Calculations on NiO8Re2 (P-3m1) with rVV10 yield a lowest optical-branch frequency at the BZ center (negative for an imaginary mode) of -36.14 cm⁻¹.
Calculations on FeNiP (P-62m) (+5.4% shear strain between [11-20] and [0001]) with r2SCAN meta-GGA yield a lowest optical-branch frequency at the BZ center (negative for an imaginary mode) of 117.8 cm⁻¹.
Calculations on AgBa2CuSb2 (P-6m2) with MACE-MPA-0 (machine-learned potential) yield a lowest optical-branch frequency at the BZ center (negative for an imaginary mode) of 59.37 cm⁻¹.
Calculations on SnSi5 (Cmc21) with GFN1-xTB (tight binding) yield a lowest optical-branch frequency at the BZ center (negative for an imaginary mode) of 34.09 cm⁻¹.